First-principles data

double perovskite Cs₂NaBiBr₆, (111) surface; r²SCAN+rVV10; E_surf: 0.24 J/m2
Na-Ag-Al compound NaAg₈Al₄ (I4/mmm), (110) surface; DFT-r2SCAN; E_surf: 1.01 J/m2
magnesium nickel tantalum oxide (Mg₂NiTa₂O₈) (C2/c), (100) surface; r²SCAN+U; E_surf: 1.11 J/m2
Mn₃TeO₆ (R3̄), (213̄1) surface; r²SCAN+U; E_surf: 0.91 J/m2
sodium zinc indium telluride (NaZn₂InTe₄) (I4̄), (105) surface; DFT-r2SCAN (remark: perhaps lowered by a distortion); E_surf: 0.32 J/m2
CdSe (P6222), (10-10) surface; r²SCAN+rVV10; E_surf: 0.48 J/m2
Ag₂B₂SeS₃ (C2), (301̄) surface; DFT-r2SCAN; E_surf: 0.30 J/m2
Ca₃PN (Pm3̄m), (211) surface; r²SCAN+rVV10; E_surf: 1.21 J/m2
Li-Sc-Ru compound LiSc₃Ru₂ (P3̄m1), (101̄3) surface; DFT-r2SCAN; E_surf: 1.47 J/m2
HfNb2Mo (Immm), (010) surface; DFT-r2SCAN; E_surf: 2.27 J/m2
bismuth indium sulfide (BiIn₃S₆) (P2₁/m), (201) surface; r²SCAN+rVV10 (remark: perhaps lowered by a distortion); E_surf: 0.53 J/m2
Zr4AlN2 (Cmcm), (110) surface; DFT-r2SCAN; E_surf: 1.94 J/m2